Task: estimate the DFT (PBEsol) result for Ni3SnN (space group Pm-3m) (+3% biaxial strain in the (111) plane) (remark: without LO-TO splitting).
Answer: highest-frequency Γ mode without LO–TO splitting 475 1/cm